Simulation summary

Cu2Li3F7 (Cmc21, orthorhombic) by r²SCAN => formation energy from the elements -2.47 eV atom⁻¹
Ni4Rh4Ga (I4/mmm) by r²SCAN => Vzz at the Ni nucleus 0.46 ×10²¹ V/m², electric field gradient asymmetry η at the nickel nucleus 0.66, size of the Ni NMR quadrupolar coupling CQ 1.79 MHz, frequency of the uppermost Ni NQR line 0.958 MHz, Vzz at the Rh nucleus 0.73 ×10²¹ V/m², electric field gradient asymmetry η at the rhodium nucleus 0.70
V2Sb (I4/mmm, tetragonal) by r²SCAN => elastic constant C11 176 GPa, elastic constant C12 37.6 GPa, elastic constant C13 44.6 GPa, elastic constant C33 195 GPa, elastic constant C44 36.8 GPa, elastic constant C66 73.9 GPa
Tl3POS3 (P63) by HSE => calculated bandgap energy 2.52 eV
Ga4ZnCu3Sr2 (P-4m2, tetragonal) by r²SCAN => ε2^inter(3 eV) 5.2, ε2^inter(5 eV) 5.8
Ti2K5F12 (P1, triclinic) by r2SCAN+U shifted to the HSE06 gap => long-wavelength refractive index 1.44, clamped-ion dielectric permittivity ε(∞) 2.06, real part of the complex refractive index at 589 nm 1.43, long-wavelength birefringence 0.017, birefringence Δn at 589 nm 0.011, direct optical absorption onset E_onset at 1 μm⁻¹ 1.28 eV
C20H28S4 (P-1, triclinic) by r2SCAN+rVV10 => conduction-band effective mass 19° off the ac-plane normal 0.78 m0, me* at 19° from a 1.9 m0
Pt4Er5 (Pnma, orthorhombic) by r²SCAN => V/N 22.1 Å^3/atom
SrFeIrO5 (P-1) by r2SCAN+U => V/N 13.1 Å^3/atom
PtNi (Cmcm, orthorhombic) by r²SCAN => interband ε2 averaged over 800–2500 nm 51
Ag2CaSiTe4 (I-42m, tetragonal) by r2SCAN+rVV10 => mean energy of the filled tellurium 5p states measured from the valence band edge -2.49 eV
ordered Hf0.5Zr0.5Pd3 (P63/mmc, hexagonal) by r²SCAN => absorption cross section per unit volume of a small sphere in water from 400 to 700 nm 6.9 μm²/μm³, absorption cross section per unit volume of a small sphere in water from 700 to 1350 nm 2.1 μm²/μm³
C11H9NO4 (P21) by r2SCAN+rVV10 => calculated Eg (direct) 3.14 eV
CuTaTi2 (P4/mmm, tetragonal) by r²SCAN => ωp 3.70 eV, square root of the mean-square Fermi velocity 2.80 ×10⁵ m/s, λ × ρ0 11.0 ×10⁻¹⁶ Ω m², minimum plasma frequency 2.90 eV, max. plasma freq. 4.05 eV, best-axis ρλ 9.59 ×10⁻¹⁶ Ω m²
Ba2CdUO6 (C2/m) by r2SCAN shifted to the HSE06 gap => long-wavelength refractive index 2.01, clamped-ion dielectric permittivity ε(∞) 4.06, real part of the complex refractive index at 589 nm 2.06, long-wavelength birefringence 0.021, birefringence Δn at 589 nm 0.023, V-number 33
O2Mn2F9 (C2/c, monoclinic) by r2SCAN+U+rVV10 => formation energy from the elements -1.96 eV atom⁻¹